Simulation summary

Crystal; Symmetry; System; Theory; Result
ordered AlSe0.75S0.25; P3m1; Zn-on-Al substitution (site 1 of 4), 1/16 substitution; PBE+D3(BJ); "unit-cell edge length a 3.708 angstrom; c-axis lattice parameter 15.80 angstrom; average bond length at the dopant site (4 nearest neighbors) 2.411 angstrom; ΔV_atom/V_atom -0.924 %"
Na2AlInSi4O12; C2; Li substituting for Na (site 2 of 2), 1 in 4; PBE; "unit-cell edge length a 9.804 angstrom; unit-cell parameter b 8.917 angstrom; c-axis lattice parameter 5.381 angstrom; average bond length at the dopant site (6 nearest neighbors) 2.352 angstrom; ΔV_atom/V_atom -0.821 %"